DFT results

PET-OMat-S (machine-learned potential) run on Zn2Ni9Fe (P4/mmm) finished: average volume per atom = 11.2 Å3/atom
LDA run on ZnMg3Ba4 (P4/mmm), (001) in-plane biaxial strain of +2.4% finished: average volume per atom = 36.0 Å3/atom
r²SCAN run on Ni5Ag4 (I4/mmm) finished: average volume per atom = 13.6 Å3/atom
PBEsol run on Mo3Si4C7 (R3m), at 10 GPa finished: average volume per atom = 10.8 Å3/atom
MS-B86bl run on Ni2MoCrTi4 (P4/mmm) (remark: doubtful: the cells may be in different spin or electronic states, so their differences needn't come from the stated change) finished: average volume per atom = 14.1 Å3/atom
PET-OMat-S (machine-learned potential) run on AlIn4CuTe8 (P-42m) finished: average volume per atom = 35.3 Å3/atom
PBEsol run on KLiTlAs (R3m) finished: average volume per atom = 27.7 Å3/atom
r²SCAN run on GaPbAg2La4 (R-3m) finished: average volume per atom = 28.8 Å3/atom